[DFT (PBEsol)] LiNiH3 in Pm-3m: ΔEf = -0.32 eV atom⁻¹
[DFT (r2SCAN)] cubic Tl₄PbBi₃ in No. 229: ΔEf = 0.10 eV atom⁻¹